With rev-vdW-DF2, we obtain for the band of the rock of CH3 bonded to N (2 modes per cell) at the reacting site after the step NMe2* → NMe* + CH3* (earlier: NMe2 is adsorbed alone) on uncovered (0001) face of ruthenium (1.0 nm² supercell) (remark: such values missed their lab check in r2SCAN+rVV10; the product may have lower forms) an intensity-weighted average harmonic wavenumber of 1062 cm^-1.
With PBEsol, we obtain for the band of the Si-O stretch of OH bonded to Si (mixed with the motion of the slab's own bonds; the higher in wavenumber of 2 such; 2 modes per cell) at the reacting site after the step O-H* + SiMe2(NMe2)2 → O-SiMe(NMe2)2* + CH4 on α-cristobalite SiO2(101) with 4.9 single silanols per nm² (1.6 nm² cell) (remark: such values missed their lab check in r2SCAN+rVV10; the product may have lower forms) an intensity-weighted average harmonic wavenumber of 953 cm^-1.
Calculations on the band of the twist of NH2 bonded to two Mo (mixed with the rock of NH2 bonded to two Mo; wag of NH2 bonded to two Mo; the lower in wavenumber of 2 such; one mode per cell) at the reacting site after the step N2H4 → NH2* + NH2* (N2H4 dissociates at its N-N bond) on uncovered (110) face of molybdenum (1.1 nm² supercell) with rev-vdW-DF2 (remark: such values missed their lab check in r2SCAN+rVV10; the product may have lower forms) yield a harmonic vibrational wavenumber ν̃ of 615 cm^-1.
Calculations on the band of the symmetric C-H stretch of CH3 bonded to C (2 modes per cell) at the reacting site after the step Ru(dmbd)(CO)3 → Ru(dmbd)(CO)2* + CO (dmbd = 2,3-dimethylbutadiene) on (0001) surface of β-Si3N4 bearing 6.0 NH2 and 6.0 NH per square nanometer (1.5 nm² supercell) with r2SCAN+rVV10 (remark: such values missed their lab check in r2SCAN+rVV10; the product may have lower forms) yield an intensity-weighted average harmonic wavenumber of 3004 cm^-1, an anharmonic wavenumber estimated from a Morse potential of 2875 cm^-1 and a harmonic frequency ω of the deuterated analog (D for H) of 2163 cm^-1.
Calculations on the band of the Sn-O stretch of O bonded to Ga, In and Sn (mixed with the In-O stretch of O bonded to Ga, In and Sn; Ga-O stretch of O bonded to Ga, In and Sn; one mode per cell) at the reacting site after the step O-SnMe3* + H2O → O-SnMe2(OH)* + CH4 (earlier: SnMe4 binds at O-H and loses Me as CH4) on amorphous InGaZnO4 surface with 6.9 OH groups per nm² (1.2 nm² supercell) with r2SCAN+rVV10 (remark: such values missed their lab check in r2SCAN+rVV10; one small patch, and a learned potential made the glass; the product may have lower forms) yield a harmonic vibrational wavenumber ν̃ of 508 cm^-1 and a harmonic frequency ω of the deuterated analog (D for H) of 498 cm^-1.
With HSE06 at r2SCAN's lattice, we obtain for the H–vacancy complex (H_i–V_O) in cubic scandia in No. 206 (charge -1, C1 symmetry, local vibrational mode: the 2nd highest of 3) a harmonic frequency calculated in the 80-atom host supercell with one k-point of 1083 cm^-1.
Calculations on the H–C complex (H_i–C_As) in AlAs (aluminum arsenide) (charge 0, C3v symmetry, local vibrational mode: the 3rd highest of 9, a bend or wag of H across its bond to C, 2-fold degenerate) with RPBE at r2SCAN's lattice yield a harmonic frequency calculated in the 64-atom host supercell with one k-point of 562 cm^-1.
Calculations on the band of the C-H stretch of CH bonded to two C and Ir (the lower in wavenumber of 2 such; one mode per cell) at the reacting site after the step RuCp2 → Ru(C5H5)* + C5H5* on Ir(111) with fcc-site O at one-quarter-monolayer coverage in a (2×2) arrangement (1.0 nm² supercell) with r2SCAN+rVV10 (remark: such values missed their lab check in r2SCAN+rVV10; the product may have lower forms) yield a harmonic vibrational wavenumber ν̃ of 3123 cm^-1, an anharmonic wavenumber estimated from a Morse potential of 2992 cm^-1 and a harmonic frequency ω of the deuterated analog (D for H) of 2302 cm^-1.
Calculations on the band of the antisymmetric La-O stretch of OH bonded to three La (mixed with the bend of OH bonded to three La; 2 modes per cell) at the reacting site after the step O-H* + MoO2Cl2 → O-MoO2Cl* + HCl on hydroxylated hexagonal La2O3(0001) surface with 10.0 OH/nm² (1.2 nm² supercell) with rev-vdW-DF2 (remark: such values missed their lab check in r2SCAN+rVV10; one of several forms of this termination; the product may have lower forms; less sure, as it couples to atoms that were held) yield an intensity-weighted average harmonic wavenumber of 415 cm^-1.
With HSE06, we obtain for the vacancy–N complex (V_W–N_S) in tungstenite (tungsten disulfide) in No. 194 (2H polytype, at the measured lattice, charge 0, Cs symmetry, local vibrational mode: the 2nd highest of 2) an ω_harm of 503 cm^-1.
With PBEsol at r2SCAN's lattice, we obtain for Sr on Hf's site next to interstitial H in HfO2 in Pca21 (charge -1, C1 symmetry, local vibrational mode: the 3rd highest of 3, a bend or wag of H across its bond to O) (remark: the structure may be metastable in r2SCAN; may lie within the host's longitudinal optical band) an ω_harm of 811 cm^-1.
With r2SCAN+rVV10, we obtain for the band of the As-Si stretch of Si bonded to As and three C (one mode per cell) at the reacting site after the step SiMe3(NMe2) → SiMe3* + NMe2* on adsorbate-free InAs(110) (1.6 nm² supercell) (remark: the product may have lower forms) a harmonic vibrational wavenumber ν̃ of 342 cm^-1 and a harmonic frequency ω of the deuterated analog (D for H) of 322 cm^-1.
Calculations on the band of the Mo-Cl stretch of Cl bonded to Mo (one mode per cell) at the reacting site after the step MoO2Cl2 → MoO2Cl* + Cl* on bare monoclinic ZrO2(-111) (1.3 nm² cell) with PBEsol (remark: such values missed their lab check in r2SCAN+rVV10; the product may have lower forms) yield a harmonic vibrational wavenumber ν̃ of 407 cm^-1.
Calculations on the band of the bend of CH bonded to two C and Hf (mixed with the C-C stretch of CH bonded to two C and Hf; the highest in wavenumber of 6 such; one mode per cell) at the reacting site after the step Si-H* + Hf(MeCp)2Me(OMe) → Si-Hf(MeCp)2(OMe)* + CH4 on H-terminated Si(100)-(2×1) (one H per dimer atom) (1.2 nm² supercell) with PBEsol (remark: the product may have lower forms) yield a harmonic vibrational wavenumber ν̃ of 1393 cm^-1.
With rev-vdW-DF2, we obtain for the band of the bend of NH bonded to three Al (the 2nd highest in wavenumber of 3 such; one mode per cell) at the reacting site after the step N-H* + N-Hf(NH2)3* → (N)2Hf(NH2)2* + NH3 (earlier: HfCl4 binds at N-H and loses Cl as HCl, then NH3 replaces the grafted group's Cl with NH2, releasing HCl (three times)) on AlN(10-10), with one NH2 on each top Al and one H on each top N (0.9 nm² cell) (remark: the product may have lower forms) a harmonic vibrational wavenumber ν̃ of 995 cm^-1.
Calculations on the F–Si complex (F_i–Si_Ga) in GaN (gallium nitride) (charge 0, Cs symmetry, local vibrational mode: the 9th highest of 10 found about its light atoms, in a phonon gap) with r2SCAN (remark: its lab check passed, but had no case like this; further local modes may be missing) yield an ω_harm of 395 cm^-1 and a harmonic frequency with the defect's ²⁸Si replaced by ³⁰Si of 392 cm^-1.
With RPBE at r2SCAN's lattice, we obtain for the H–Mg complex (H_i–Mg_Al) in rhombohedral perovskite LAO (charge 0, C1 symmetry, local vibrational mode: the highest of 4, mainly a stretch of O-H) (remark: may depend on the cell's size and k-points; rough, as the stretch pulls hard on its neighbours) an ω_harm of 3053 cm^-1.
With r2SCAN+rVV10, we obtain for the band of the bend of CH bonded to two C and Co (mixed with the C-C stretch of CH bonded to two C and Co; the 3rd highest in wavenumber of 6 such; 2 modes per cell) at the reacting site after the step CoCp(CO)2 → Co(C5H5)(CO)* + CO* on uncovered (111) face of rhodium (1.0 nm² supercell) (remark: such values missed their lab check in r2SCAN+rVV10; the product may have lower forms) an intensity-weighted average harmonic wavenumber of 1063 cm^-1 and a harmonic frequency ω of the deuterated analog (D for H) of 754 cm^-1.
Calculations on N on P's site next to S on P's site in zinc-blende GaP in F-43m (charge +1, Cs symmetry, local vibrational mode: the 3rd highest of 3) with PBEsol at r2SCAN's lattice yield a harmonic frequency calculated in the 64-atom host supercell with one k-point of 455 cm^-1.
With PBEsol, we obtain for the band of the bend of OH bonded to Hf and Si (2 modes per cell) at the reacting site after the step O-H* + HfCl4 → O-HfCl3* + HCl on 4H-SiC(0001) with 1 ML of OH atop the surface Si atoms (1.0 nm² supercell) (remark: an idealized termination; the product may have lower forms) an intensity-weighted average harmonic wavenumber of 1089 cm^-1.
Calculations on the band of the Al-O stretch of OH bonded to two Al (mixed with the bend of OH bonded to two Al; 3 modes per cell) at the reacting site after the step O-H* + MoCl5 → O-MoCl4* + HCl on OH-terminated α-Al2O3(0001) with 15.3 bridging OH nm⁻² (1.4 nm² supercell) with PBEsol (remark: such values missed their lab check in r2SCAN+rVV10; the product may have lower forms; less sure, as it couples to atoms that were held) yield an intensity-weighted average harmonic wavenumber of 703 cm^-1.
Calculations on the B–As complex (B_Ga–As_Ga) in GaAs (gallium arsenide) (charge +1, Cs symmetry, local vibrational mode: the highest of 3) with HSE06 at r2SCAN's lattice yield a harmonic frequency calculated in the 64-atom host supercell with one k-point of 543 cm^-1.
Calculations on F on S's site next to O on S's site in 2H-MoS2 in P63/mmc (2H polytype, at the measured lattice, charge +1, C3v symmetry, local vibrational mode: the highest of 3, shared by the defect's F and O) with HSE06 yield an ω_harm of 582 cm^-1.